First-principles data

When HfCdN<sub>2</sub> (P3m1, trigonal) is calculated with r2SCAN, the magnetization M is 0.00 μB/atom.